Simulation summary

Compound & Symmetry & System & Theory & Remark & Result \\
\hline
gas-phase ion-pair formation e⁻ + 1,4-C6H4(NH2)2 → C6H6N⁺ (SMILES Nc1cc[c]cc1) + NH2⁻ + e⁻ & - & parent molecule: 1,4-diaminobenzene & ωB97M-V//ωB97X-D3(BJ) & not checked against measurements & thermochemical reaction threshold ΔE(0 K) 11.33 eV \\
amorphous InGaZnO_x (In/Ga/Zn molar ratio 3/1/2) & - & Ga atom (bonded to 4 O; to 5 O without the defect; 2.25 Å from the defect) at an O vacancy holding two H (charge +2; as one H on metal and a hydroxyl; the missing O was bonded to 2 In, 1 Ga and 1 Zn; nearest metals In at 2.0 Å, In at 2.2 Å, Ga at 2.2 Å, Zn at 2.9 Å and Ga at 3.4 Å) & r²SCAN & not checked against measurements; a learned potential made the glass; without the cell's charged background, about 0.2 eV higher per unit of positive charge; with the core hole its sign may differ & ΔE$_B$(Ga 1s, initial state) with respect to the pristine-film Ga average 0.36 eV; initial-state Ga 1s core-level binding energy shift relative to the same atom in the defect-free structure 0.24 eV \\
gas-phase dissociative electron attachment e⁻ + B(vinyl)Cl2 → B(vinyl)Cl⁻ + Cl & - & - & PBE0-D3(BJ)//ωB97X-D3(BJ) & not checked against measurements; a ground state's spin is unsure & thermochemical reaction threshold ΔE(0 K) 4.57 eV \\
bare Ru(0001) & - & reaction SiH3(nBu) → C4H11Si* + H* (by C-H scission; SiH3(nBu) = butylsilane), 1.01 nm² cell & r²SCAN+rVV10 & other bonds change too & d$_{TS}$(C–H) of the bond cleaved in the reaction 1.63 Å; TS imaginary frequency (lower bound) 894 cm⁻¹ \\
decomposition of adsorbed cyclo[CH$_2$CH$_2$CH$_2$CHCHCH] to adsorbed 1,3-cyclohexadiene and adsorbed H on Co(0001) & - & chd: 1,3-cyclohexadiene & optB88-vdW//rev-vdW-DF2 & not checked against measurements & ΔE of reaction with adsorbates at infinite separation -0.04 eV \\
elemental silver & Fm$\bar{3}$m & ruthenium on a lattice site (Ru$_{\mathrm{Ag}}$) & RPBE & the same calculation in PBEsol missed its lab check & relaxation volume -6.3 Å^3; slope of the defect formation energy versus biaxial strain in the (111) plane (tensile positive) 34 meV/%; strain derivative of the defect formation energy under uniaxial tension along [100] 5 meV/% \\
N$_2$O on the bare MgO(100) surface & - & molecular adsorbate, areal density 0.71 nm⁻² & RPBE-D3//r²SCAN+rVV10 & - & adsorption energy E$_{ads}$ (negative = exothermic) -0.24 eV \\
gaseous 4-NCC6H4NH2 & - & name: 4-aminobenzonitrile & B2GP-PLYP-D3(BJ)//ωB97X-D3(BJ) & more diffuse functions might bind the anion more; the ion is at best metastable; a dipole-bound anion wouldn't show in this basis & adiabatic electron affinity (EA_a) -0.33 eV \\
H-transfer step from adsorbed NHNH to the Ni(111) surface, NHNH* → NHN* + H* & - & - & rev-vdW-DF2 & this method missed its lab check & barrier height from the adsorbed reactant to the transition state 1.02 eV; E$_{TS}$ − E(gas-phase reactant) -0.93 eV \\
gaseous Fe(CO)4(SMe2)⁺ & - & doublet, cation of: tetracarbonyl(dimethyl sulfide)iron & ωB97X-D3(BJ) & - & shortest distance from the central iron atom to a ligand carbon atom 1.859 Å; longest center-to-ligand Fe–C distance 1.915 Å; d(Fe–S) 2.294 Å; minimum bond angle θ(C–Fe–C) 89 °; θ$_{max}$(C–Fe–C) 169 °; minimum C-Fe-S angle 90 ° \\
beta-Si$_3$N$_4$ (10$\bar{1}$0) (clean surface) & - & F atom (bonded to Si of the surface) of reacted HF (split into F (on Si) and H (on N)), surface coverage 0.76 nm⁻² & PBEsol ΔSCF on r²SCAN+rVV10 geometries & not checked against measurements; other products may be lower & F 1s core-level shift (CLS) from the line of F bound to H in gas-phase HF -2.21 eV \\
pair of neutral Cd and Lu atoms in vacuum & - & spin-polarized (unrestricted), lowest state found & scalar-relativistic MP2 & unlike r2SCAN's & N↑ − N↓ at 2 Å separation 1 \\
clean Cu(111) surface & - & reaction Hf(NMe2)4 → Hf(NMe2)3* + NMe2* (Hf(NMe2)4 = tetrakis(dimethylamido)hafnium) at a full inhibitor layer of 3-hexyne (bound by hexyne → C6H9* + ½ H2; 2.7 per nm²), in-plane cell area 1.48 nm² & r²SCAN+rVV10 & an unconfirmed saddle & r‡(Hf–N) for the reacting atoms 3.20 Å; r‡(Hf–Cu) for the reacting atoms 4.46 Å; r‡(N–Cu) for the reacting atoms 3.32 Å \\
NiSi (011) twin boundary (MnP type) & - & - & PBEsol + Landauer transport & the same calculation in r2SCAN missed its lab check on pure metals' clean boundaries & RA product 1.77 fΩ m²; 1 − T̄ (T̄ = mean electron transmission probability) 50.2 %; Landauer conductance per unit area 0.2836 ×10¹⁵ S/m² \\
transition state for diffusion of O into the Al-terminated θ-CuAl2(001) surface & - & O coverage 5.5 nm⁻² (4 per cell), least strongly bound atom between its lowest-energy surface and subsurface (depth ≤ 2.15 Å) sites, others stay on the surface & rev-vdW-DF2 & - & maximum displacement of a substrate atom due to all O atoms in the supercell 0.81 Å; total strain energy of the substrate in the simulation cell, arising from all its O atoms 1.10 eV \\
gaseous AlCpMe2 & - & name: (cyclopentadienyl)dimethylaluminium & ωB97M-V//ωB97X-D3(BJ) & - & change in cation energy upon geometry optimization from the neutral structure -0.19 eV \\
aqueous half-reaction [Cu(SO4)(H2O)5] + e⁻ ⇌ [Cu(SO4)(H2O)3]⁻ + 2 H2O & - & ligand, in any protonation state: sulfate & r²SCAN-D4/SMD//B3LYP-D4 with no outer waters and a literature proton hydration energy & the same calculation in ωB97M-V/SMD missed its lab check; the method's mean absolute error on like measurements is 0.26 V & standard reduction potential E° versus the standard hydrogen electrode 0.00 V \\
amorphous SiOₓ with x = 1.5 (modelled as Si44O66) & - & reaction Si-O + HF → Si-F + H-O of one molecule with one Si-O bond, at one 1.66 Å bond picked for a low transition state, with the attacked Si bonded to 3 O and 1 Si, and the leaving O to 2 Si at an angle of 121° to the bond & rev-vdW-DF2 on r²SCAN+rVV10 geometries & not checked against measurements; the glass is a bond-switching model & pre-reactive complex energy relative to the separated reactants (free molecule and empty glass) -0.44 eV \\
gallium zinc oxide (amorphous, 1 Ga per 2 Zn) & - & O atom (neighbours Ga at 1.82 Å (which has 4 O), Zn at 1.93 Å (4 O), Zn at 1.93 Å (4 O); 3.33 Å from the defect) at an O vacancy holding one H (charge +1; as H on metal; the missing O was bonded to 1 Ga and 3 Zn; nearest metals Ga at 1.8 Å, Zn at 1.9 Å, Zn at 2.4 Å, Zn at 3.0 Å and Zn at 3.2 Å) & LAK on r²SCAN geometries & such values missed their lab check; a learned potential made the glass; the sign means little, as η is near 1 & ¹⁷O NMR quadrupolar coupling parameter C_Q -4.12 MHz; η (EFG) 0.98 \\
the gas-phase reaction AlMe2(NHEt) → AlMe2(NH2) + C2H4 & - & - & r²SCAN-D4//PBE0-D3(BJ) & not checked against measurements & enthalpy of reaction at 298 K 67.1 kJ mol⁻¹ \\
gaseous Zr(N(SiH3)2)(N(CH3)2)3 & - & - & ωB97X-D3(BJ) & - & magnitude of the dipole moment 2.61 D \\
planar-constrained hexagonal h-AlN with 25% of the cations replaced by Sc & - & ε$_{xx}$ = ε$_{yy}$ = -1% referred to the wurtzite phase's (0001) plane, one SQS realization, Al$_{36}$Sc$_{12}$N$_{48}$ & DFT-LDA & not checked against measurements & a-axis lattice parameter 3.171 Å; c lattice parameter 4.439 Å \\
exchange reaction IrH(CO)4(g) + AlCl3(g) → IrCl(CO)4(g) + AlHCl2(g) & - & - & ωB97X-D3(BJ) & - & entropy of reaction at 298 K and 1 bar 8.9 J/(mol K); vibrational zero-point term in Δ$_r$H -5.0 kJ mol⁻¹ \\
BN & F-43m & Sn on B's site, charge +1 & GGA-PBEsol & from a small supercell, whose images affect the defect strongly & on-site IFC of Sn (isotropic) 45.6 eV/Å² \\
monoclinic hafnium dioxide & - & oxygen–hafnium divacancy (V$_{\mathrm{O}}$–V$_{\mathrm{Hf}}$), charge -2, on the O site with 3 Hf at 2.04 to 2.14 Å, atom: Hf with 6 O at 1.92 to 2.25 Å, 2.3 Å from the defect & HSE06 ΔSCF on r²SCAN geometries & such values missed their lab check, which had only other elements; the frozen core may make Hf's shifts 10 to 20% too large & Hf 4f core-level binding energy shift from the defect-free crystal -0.45 eV \\
Ta(N(CH$_3$)$_2$) adsorbed on Al-terminated Al$_3$Ta(110) & - & - & r²SCAN+rVV10//rev-vdW-DF2 & the same calculation in rev-vdW-DF2 missed its lab check & formation energy w.r.t. Ta(s) + CH$_4$(g) + NH$_3$(g) + H$_2$(g) 2.65 eV \\
aqueous cleavage of the Ge-Ge bond of Ge(GeH3)(OH)2-GeH3 (a cluster model of germanium) by HF with HCl & - & reactants plus 3 explicit H2O, preformed etchant complex conc. 1 M, associative mechanism & ωB97M-V/C-PCM//B3LYP-D4 & this method missed its lab check; ωB97M-V's barriers for Ge and SiGe are far above those from measured etch rates & Gibbs free energy barrier at 25 °C (largest rise from the reactants or any preceding minimum) 152.6 kJ mol⁻¹; log10(k$_{Eyring}$/s⁻¹) per bond at 25 °C with 1 mol/L pre-associated etchant -13.9 \\
ZnO (P63mc) with Mo on 2.78% of the Zn sites (1.2×10²¹ cm⁻³) & - & periodic array of neutral dopants, at the undoped r2SCAN lattice, site symmetry 3m, no spin-orbit coupling & HSE06 on r²SCAN geometries & not checked against measurements & cell volume times rms matrix element of the dopant potential between conduction states separated by 0.60 Å⁻¹ and lying 1.05 eV from the band edge 9 eV Å³ \\
perovskite BaZrO3 with 4 Ca for Ba in 8 formula units & - & one quasi-random cell, stress-free, space group Pm, pseudocubic axes a ≤ b ≤ c & PBEsol on r²SCAN+rVV10 geometries & this method missed its lab check & high-frequency dielectric constant along a 4.84; high-frequency dielectric constant along b 4.80; high-frequency dielectric constant along c 4.85 \\
copper interstitial in amorphous La$_2$Si$_2$O$_7$ & - & E$_F$ − E$_{VBM}$ = E$_g$/2 & HSE06 on r²SCAN geometries & not checked against measurements; a learned potential made the glass & energetically favoured charge state 1 e \\
polar orthorhombic (Pca21) HfO2 with Ca on 3.12% of the cation sites and compensating vacancies on 1.56% of the O sites & - & (001) film at 0% biaxial strain, one quasi-random Hf31CaO63 cell, lowest unconstrained path found for polarization reversal in 32 formula units & HSE06 on r²SCAN+rVV10 geometries & - & theoretical band gap E$_g$ (at the transition state) 5.29 eV \\
the gas-phase dissociative electron attachment e⁻ + AsH(NHMe)2 → As(NHMe)2 + H⁻ & - & - & CCSD(T)//ωB97X-D3(BJ) & not checked against measurements & thermochemical reaction threshold ΔE(0 K) 2.24 eV \\